First-principles data

formula & symmetry & method & remark & formation energy per atom [eV per atom] \\
\hline
ZnIn$_{3}$AsSe$_{4}$ & P1 & r²SCAN+D4 & - & -0.66 \\
Sn$_{3}$Cu$_{2}$In & P$\bar{6}$m2 & mBEEF & doubtful: it includes the strain energy of another functional's geometry & 0.16 \\
TaWN$_{2}$ & Pmc2$_{1}$ & OFR2 & - & -0.62 \\
Sr$_{2}$HfO$_{4}$ & Pbam & r2SCAN meta-GGA & - & -3.41 \\